Calculated properties

r2SCAN+rVV10 run on wurtzite AlN doped with 41.7% Er on the cation sites, cell and ions relaxed to zero stress, one Al28Er20N48 SQS cell, single ferroelectric domain finished: e33^clamped-ion = -0.51 C/m2, e33, ionic part = 2.74 C/m2, clamped-ion elastic stiffness C33 = 339 GPa
r2SCAN+rVV10 run on Ti-doped polar orthorhombic HfO2 (Pca2₁) with Ti on 6.25% of cation sites, (001) film, 0% biaxial strain, Hf30Ti2O64 SQS cell, single domain, axis 1 = long axis, axis 3 ∥ P (fluorite reference) finished: e33^clamped-ion = 0.64 C/m2, e33, ionic part = -2.21 C/m2, clamped-ion elastic stiffness C33 = 456 GPa
r2SCAN+rVV10 run on (Mg, Ti)-codoped w-AlN with Mg on 16.7% and Ti on 16.7% of cation sites, (0001) film, biaxial strain ε = 0%, one Al32Mg8Ti8N48 quasirandom cell, no domain walls finished: e33^clamped-ion = -0.55 C/m2, e33, ionic part = 2.45 C/m2, clamped-ion elastic stiffness C33 = 399 GPa
r2SCAN+rVV10 run on (Mg, Ta)-codoped w-AlN with Mg on 16.7% and Ta on 8.33% of cation sites, (0001) film, biaxial strain ε = +1%, one Al36Mg8Ta4N48 quasirandom cell, no domain walls finished: e33^clamped-ion = -0.40 C/m2, e33, ionic part = 2.48 C/m2, clamped-ion elastic stiffness C33 = 409 GPa
r2SCAN+rVV10 run on polar orthorhombic (Pca21) Hf0.5Zr0.5O2 with Er on 18.8% of the cation sites and compensating vacancies on 4.69% of the O sites, stress-free, one quasi-random Hf13Zr13Er6O61 cell, single domain, axis 1 the long one and 3 along the polarization as counted from fluorite (remark: the polar phase is strongly distorted; a more distorted form of the stress-free polar phase is lower; functionals disagree widely) finished: e33^clamped-ion = 0.44 C/m2, e33, ionic part = -1.05 C/m2
r2SCAN+rVV10 run on wurtzite GaN doped with 16.7% Sc on the cation sites, (0001) film, biaxial strain ε = -2%, one Ga40Sc8N48 quasirandom cell, no domain walls finished: e33^clamped-ion = -0.99 C/m2, e33, ionic part = 1.76 C/m2, clamped-ion elastic stiffness C33 = 439 GPa
r2SCAN+rVV10 run on vacancy-compensated Cd-doped Pca2₁ Hf0.5Zr0.5O2, Cd on 3.12% of cation sites and vacancies on 1.56% of O sites, cell and ions relaxed to zero stress, single Zr16Hf15CdO63 SQS cell, single-domain state, 1 along the long axis, 3 along P measured from the fluorite phase finished: e33^clamped-ion = 0.61 C/m2, e33, ionic part = -1.95 C/m2, clamped-ion elastic stiffness C33 = 428 GPa
r2SCAN+rVV10 run on P6_3mc GaN, (0001) film, 0% biaxial strain, single-domain finished: e33^clamped-ion = -0.87 C/m2, e33, ionic part = 1.66 C/m2, clamped-ion elastic stiffness C33 = 466 GPa
r2SCAN+rVV10 run on vacancy-compensated Gd-doped Pca2₁ ZrO2, Gd on 6.25% of cation sites and vacancies on 1.56% of O sites, (111) film, +2% biaxial strain, Zr30Gd2O63 SQS cell, single domain, axis 1 = long axis, axis 3 ∥ P (fluorite reference) (remark: functionals disagree widely) finished: e33^clamped-ion = 0.57 C/m2, e33, ionic part = -1.31 C/m2
r2SCAN+rVV10 run on wurtzite GaN with Zn on 8.33% of the cation sites and Zr on 8.33% of the cation sites, (0001) film at 0% biaxial strain, one quasi-random Ga40Zn4Zr4N48 cell, single domain finished: e33^clamped-ion = -0.92 C/m2, e33, ionic part = 2.12 C/m2, clamped-ion elastic stiffness C33 = 427 GPa
r2SCAN+rVV10 run on wurtzite-type Al0.67Sc0.33N doped with magnesium on 4.17% of the cation sites and oxygen on 4.17% of the anion sites, cell and ions relaxed to zero stress, one Al30Sc16Mg2N46O2 SQS cell, single ferroelectric domain finished: e33^clamped-ion = -0.45 C/m2, e33, ionic part = 3.31 C/m2, clamped-ion elastic stiffness C33 = 350 GPa
r2SCAN+rVV10 run on wurtzite Al0.75Sc0.25N doped with 8.33% Ga on the cation sites, (0001) film, biaxial strain ε = -1%, one Al32Sc12Ga4N48 quasirandom cell, no domain walls finished: e33^clamped-ion = -0.61 C/m2, e33, ionic part = 2.44 C/m2, clamped-ion elastic stiffness C33 = 406 GPa
r2SCAN+rVV10 run on vacancy-compensated La-doped Pca2₁ Hf0.5Zr0.5O2, La on 6.25% of cation sites and vacancies on 1.56% of O sites, (111) film, +1% biaxial strain, Hf15Zr15La2O63 SQS cell, single domain, axis 1 = long axis, axis 3 ∥ P (fluorite reference) finished: e33^clamped-ion = 0.59 C/m2, e33, ionic part = -1.99 C/m2, clamped-ion elastic stiffness C33 = 411 GPa
r2SCAN+rVV10 run on hafnium-doped wurtzite AlN (6.25% of the cation sites) with 2.08% compensating cation vacancies, (0001) film, biaxial strain ε = -3%, one Al44Hf3N48 quasirandom cell, no domain walls finished: e33^clamped-ion = -0.60 C/m2, e33, ionic part = 1.70 C/m2, clamped-ion elastic stiffness C33 = 516 GPa
r2SCAN+rVV10 run on wurtzite GaN doped with 33.3% Gd on the cation sites, (0001) film, biaxial strain ε = -2%, one Ga32Gd16N48 quasirandom cell, no domain walls finished: e33^clamped-ion = -0.98 C/m2, e33, ionic part = 1.98 C/m2, clamped-ion elastic stiffness C33 = 352 GPa
r2SCAN+rVV10 run on layer-ordered wurtzite AlN with B on 16.7% of cation sites, all in every second (0001) cation layer, Al40B8N48 supercell, cell relaxed to zero stress, no domain walls finished: e33^clamped-ion = -0.45 C/m2, e33, ionic part = 1.99 C/m2, clamped-ion elastic stiffness C33 = 521 GPa